{"compound": "ZrO2:Ti (Pca2₁, Ti on 12.5% of cation sites)", "system": "polar-phase (001) in-plane lattice, ε∥ = +2%, this phase in its lowest-energy epitaxial orientation, single quasirandom Zr28Ti4O64 supercell", "method": "r2SCAN+rVV10", "remark": "not checked against measurements", "calculated E_gap (counting any defect levels) [eV]": 3.48}
{"compound": "tetragonal (P42/nmc) HfO2 with Al on 6.25% of the cation sites and Mo on 3.12% of the cation sites", "system": "stress-free, one quasi-random Hf29Al2MoO64 cell", "method": "r2SCAN+rVV10", "remark": "not checked against measurements; the tetragonal cell is distorted, and is tetragonal only on average", "calculated E_gap (counting any defect levels) [eV]": 2.62}
{"compound": "polar orthorhombic Hf0.5Zr0.5O2 (space group 29) with cation-site Sc at 12.5% and compensating O vacancies on 3.12% of the O sublattice", "system": "(111) film, -2% biaxial strain, Hf14Zr14Sc4O62 SQS cell, homogeneous polarization switching via the tetragonal phase", "method": "HSE06 on r2SCAN+rVV10 geometries", "remark": "the polar phase is strongly distorted", "calculated E_gap (at the transition state) [eV]": 5.35}
{"compound": "PtSSe (Se/Pt/S, bottom to top) atop monolayer SnS2, AbC AcB stacking", "system": "site order bottom to top, uppercase = anion, coherently strained layers", "method": "HSE06 on r2SCAN+rVV10 geometries", "remark": "not checked against measurements", "calculated E_gap [eV]": 1.29}
{"compound": "Sr+Zr co-substituted GaN in the zinc blende structure (cation site fractions: Sr 12.5%, Zr 12.5%)", "system": "fully relaxed, single Ga36Sr6Zr6N48 SQS", "method": "HSE06 on r2SCAN+rVV10 geometries", "remark": "this method missed its lab check", "calculated E_gap (counting any defect levels) [eV]": 2.14}
{"compound": "HfSSe (Se/Hf/S, bottom to top) atop monolayer HfS2, AbC AcB stacking", "system": "site order bottom to top, uppercase = anion, coherently strained layers", "method": "r2SCAN+rVV10", "remark": "not checked against measurements", "calculated E_gap [eV]": 1.03}
{"compound": "rock-salt CaO with 4 Ba for Ca in 16 formula units", "system": "one quasi-random cell, stress-free, space group P1", "method": "HSE06 on r2SCAN+rVV10 geometries", "remark": "not checked against measurements", "calculated E_gap [eV]": 4.28}
{"compound": "V/N co-doped ZrO2 (antipolar o-phase, Pbca, 6.25% V on cation sites, 3.12% N on anion sites)", "system": "fully relaxed, single Zr30V2O62N2 SQS", "method": "HSE06 on r2SCAN+rVV10 geometries", "remark": "not checked against measurements", "calculated E_gap (counting any defect levels) [eV]": 3.84}
{"compound": "(Mg, Zr) co-doped layered hexagonal AlN with 16.7% Mg and 16.7% Zr on the cation sites, layers held flat", "system": "εxx = εyy = -1% referred to the wurtzite phase's (0001) plane, one SQS realization, Al32Mg8Zr8N48", "method": "r2SCAN", "remark": "the same calculation in HSE06 missed its lab check", "calculated E_gap (counting any defect levels) [eV]": 1.06}
{"compound": "non-polar orthorhombic (Pbcn) ZrO2 with Se on 3.12% of the anion sites", "system": "stress-free, Zr32O62Se2 cell", "method": "HSE06 on r2SCAN+rVV10 geometries", "remark": "not checked against measurements", "calculated E_gap (counting any defect levels) [eV]": 4.37}
{"compound": "HfO2:N,H in the polar Pca21 orthorhombic phase, 3.12% N and 3.12% H anion-site substitution", "system": "stress-free Hf32O60N2H2 supercell, uniform polarization switching through the Pbcm phase, oxygen passing through the cation planes", "method": "HSE06 on r2SCAN+rVV10 geometries", "calculated E_gap (at the transition state) [eV]": 5.32}
{"compound": "antipolar Pbca phase of Hf0.5Zr0.5O2 with Ca substituted on 6.25% of the cation sites and 3.12% of the O sites vacant for charge compensation", "system": "polar-phase (111) in-plane lattice, ε∥ = 0%, this phase in its lowest-energy epitaxial orientation, single quasirandom Hf15Zr15Ca2O62 supercell", "method": "PBEsol", "remark": "not checked against measurements", "calculated E_gap (counting any defect levels) [eV]": 3.71}
{"compound": "(Ti, C)-codoped zb-AlN (Ti on 8.33% of cation sites, C on 8.33% of anion sites)", "system": "fully relaxed, single Al44Ti4C4N44 SQS", "method": "HSE06 on r2SCAN+rVV10 geometries", "remark": "this method missed its lab check", "calculated E_gap (counting any defect levels) [eV]": 3.35}
{"compound": "Be-substituted ZnO in the layered hexagonal phase, kept flat, with Be at 25% cation-site occupancy", "system": "εxx = εyy = +1% referred to the wurtzite phase's (0001) plane, one SQS realization, Zn36Be12O48", "method": "r2SCAN+rVV10", "remark": "the same calculation in HSE06 missed its lab check", "calculated E_gap (counting any defect levels) [eV]": 2.15}
{"compound": "1L-Ga2Te3 (α-In2Se3 type)", "system": "relaxed from a polar start, tetrahedral metal below and octahedral metal above", "method": "PBEsol with spin-orbit coupling", "remark": "not checked against measurements; rough, as the gap is nearly or fully closed; the polar form is unstable; another form is lower than the polar one", "calculated E_gap [eV]": 0.12}
{"compound": "nitrogen-doped polar orthorhombic ZrO2 (space group Pca2_1), N on 3.12% of anion sites, compensating V_O on 1.56% of O sites", "system": "in-plane lattice fixed to that of the (001)-oriented polar phase under 0% biaxial strain, own lowest-energy orientation, Zr32O61N2 supercell", "method": "HSE06 on r2SCAN+rVV10 geometries", "remark": "not checked against measurements", "calculated E_gap (counting any defect levels) [eV]": 4.64}
{"compound": "Mg/Sn co-doped rocksalt GaN with 16.7% Mg and 16.7% Sn on the cation sites", "system": "fully relaxed, single Ga32Mg8Sn8N48 SQS", "method": "PBEsol", "remark": "the same calculation in HSE06 missed its lab check", "calculated E_gap (counting any defect levels) [eV]": 1.09}
{"compound": "wurtzite Zn0.67Mg0.33O with Al on 12.5% of the cation sites and compensating vacancies on 6.25% of the cation sites", "system": "stress-free, one quasi-random Zn23Mg16Al6O48 cell, uniform polarization reversal through the layered hexagonal structure", "method": "HSE06 on r2SCAN+rVV10 geometries", "calculated E_gap (at the transition state) [eV]": 3.35}
{"compound": "P21/c ZrO2 with C substituting on 3.12% of anion sites, charge-balanced by O vacancies at 3.12% site concentration", "system": "Zr32C2O60 supercell, cell shape and volume relaxed to zero stress", "method": "HSE06 on r2SCAN+rVV10 geometries", "remark": "not checked against measurements", "calculated E_gap (counting any defect levels) [eV]": 3.42}
{"compound": "tetragonal (P42/nmc) Hf0.5Zr0.5O2 with Al on 6.25% of the cation sites and P on 6.25% of the cation sites", "system": "stress-free, one quasi-random Hf14Zr14Al2P2O64 cell", "method": "r2SCAN+rVV10", "remark": "not checked against measurements; the tetragonal cell is distorted, and is tetragonal only on average", "calculated E_gap (counting any defect levels) [eV]": 4.61}
{"compound": "antiparallel bilayer of Bi2SeTe2 in AbCaB CbAcB stacking", "system": "sites labeled bottom to top, uppercase for anions and lowercase for cations", "method": "rev-vdW-DF2", "remark": "not checked against measurements", "calculated E_gap [eV]": 0.57}
{"compound": "O-deficient monoclinic HfO2 (P21/c) with 3.12% of O sites vacant and uncompensated", "system": "in-plane lattice fixed to that of the (001)-oriented polar phase under +2% biaxial strain, own lowest-energy orientation, Hf32O62 supercell", "method": "r2SCAN+rVV10", "remark": "not checked against measurements", "calculated E_gap (counting any defect levels) [eV]": 1.40}
{"compound": "Be+Hf co-substituted GaN in the zinc blende structure (cation site fractions: Be 12.5%, Hf 12.5%)", "system": "fully relaxed, single Ga36Be6Hf6N48 SQS", "method": "HSE06 on r2SCAN+rVV10 geometries", "remark": "this method missed its lab check", "calculated E_gap (counting any defect levels) [eV]": 3.29}
{"compound": "tetragonal (P42/nmc) Hf0.5Zr0.5O2 with Sr on 3.12% of the cation sites and compensating vacancies on 1.56% of the O sites", "system": "clamped to the polar phase's (001) plane at -1% biaxial strain, in its own lowest orientation, one quasi-random Zr16Hf15SrO63 cell", "method": "HSE06 on r2SCAN+rVV10 geometries", "remark": "not checked against measurements", "calculated E_gap (counting any defect levels) [eV]": 5.67}